{"formula": "amorphous HfO2 with a surface OH density of 6.7 nm⁻²", "case": "surface Hf atom (bonded to 6 O, and to N of the adsorbate; 3.2 Å below the adsorbate-free surface's top heavy atom) beside intact adsorbed NEt3, θ = 0.84 nm⁻²", "xc": "r²SCAN ΔSCF on r²SCAN+rVV10 geometries", "remark": "its lab check passed, but had no case like this; one small patch, and a learned potential made the glass; less sure for a transition metal in a compound", "ΔBE(Hf 4f7/2) vs. the substrate peak [eV]": 0.27, "initial-state Hf 4f7/2 chemical shift referenced to the substrate signal [eV]": 0.26, "final-state term of ΔE_B(Hf 4f7/2) relative to the substrate peak [eV]": 0.01}